First-principles data

Within r2SCAN on HSE06 geometries, C on N's site next to O on N's site in wurtzite AlN [P63mc] (charge +1, spin 1/2, about C1 symmetry, nucleus: Al with 3 N at 1.88 to 1.90 Å and 1 C at 1.95 Å, 1.95 Å from the atom with the most spin) (remark: the isotropic part lacks core polarization) is found to have a ²⁷Al Fermi contact coupling A_iso of -25.3 MHz and a ²⁷Al anisotropic hyperfine constant b (A∥ = a + 2b) of 1.29 MHz. Within DD-PBE0 on HSE06 geometries, the point defect W_i in alpha-aluminium oxide [No. 167] (charge +2, spin 1, about S6 symmetry, nucleus: Al with 6 O at 1.82 to 2.00 Å, 3.71 Å from the atom with the most spin, mean of 6 alike) (remark: the isotropic part lacks core polarization) is found to have a ²⁷Al Fermi contact coupling A_iso of 4.13 MHz and a ²⁷Al anisotropic hyperfine constant b (A∥ = a + 2b) of 0.59 MHz.